DFT results

| Compound | Space group | Theory | Remark | Alloy formation enthalpy from the P-62m parent compounds Ti$_6$BSi$_2$ and Ni$_6$BSi$_2$ [meV atom⁻¹] |
|---|---|---|---|---|
| Ti$_3$Ni$_3$BSi$_2$ | P-62m, hexagonal | DFT-PBE | doubtful: it includes the strain energy of another functional's geometry | 148.4 |